RS-DDH gives a neutral missing Te atom (site 2 of 2) in In₂Li₂STe₃ (space group C2) (32-atom cell) a theoretical widest band gap in the vicinity of the Fermi level of 2.079 eV and a theoretical energy separation between the highest filled and lowest empty states of 2.079 eV.

LDA gives a (11-20) slab of GaLaNi₂ (space group R-3m) (12.4 Å film) an E_vac − E_F of 3.69 eV.